crystal & symmetry & case & theory & result \\
\hline
wurtzite aluminium nitride & P6$_3$mc & Sc$_{\mathrm{Al}}$-O$_{\mathrm{N}}$ complex, charge 0, spin 1/2, about C1 symmetry, nucleus: N with 4 Al at 1.87 to 1.90 Å, 3.6 Å from the atom with the most spin & DD-PBE0 on HSE06 geometries & a$_{iso}$(¹⁴N) 26.3 MHz; ¹⁴N anisotropic hyperfine constant b (A∥ = a + 2b) 1.66 MHz; e²Qq/h (¹⁴N) -0.24 MHz; site spin magnetisation (Voronoi-cell integration) 0.051 electrons \\
h-BN & P63/mmc & Al on B's site next to a vacancy of N, at the measured lattice, charge 0, spin 1/2, about C2 symmetry, nucleus: N with 2 B at 1.41 to 1.43 Å and 1 Al at 1.79 Å, 2.9 Å from the atom with the most spin, mean of 2 alike & PBEsol on HSE06 geometries & a$_{iso}$(¹⁴N) 2.57 MHz; ¹⁴N anisotropic hyperfine constant b (A∥ = a + 2b) 0.63 MHz; e²Qq/h (¹⁴N) -1.34 MHz; site spin magnetisation (Voronoi-cell integration) 0.010 electrons \\
α-gallium mononitride & - & W$_{\mathrm{Ga}}$ center, charge +1, spin 1, about C3v symmetry, nucleus: N with 1 W at 1.98 Å and 3 Ga at 1.98 to 1.99 Å, 1.98 Å from the atom with the most spin, mean of 3 alike & PBEsol on HSE06 geometries & a$_{iso}$(¹⁴N) -2.20 MHz; ¹⁴N anisotropic hyperfine constant b (A∥ = a + 2b) 0.66 MHz; e²Qq/h (¹⁴N) -0.69 MHz; site spin magnetisation (Voronoi-cell integration) 0.078 electrons \\
beta-trisilicon tetranitride & - & Tc$_{\mathrm{Si}}$ center, charge 0, spin 1/2, about Cs symmetry, nucleus: N with 2 Si at 1.71 Å and 1 Tc at 2.02 Å, 2.02 Å from the atom with the most spin & hybrid DFT (HSE06) & a$_{iso}$(¹⁴N) -5.40 MHz; ¹⁴N anisotropic hyperfine constant b (A∥ = a + 2b) 0.86 MHz; e²Qq/h (¹⁴N) -2.44 MHz; asymmetry parameter η 0.14; site spin magnetisation (Voronoi-cell integration) 0.023 electrons; site-projected net spin of s character (PAW sphere) -0.002 electrons \\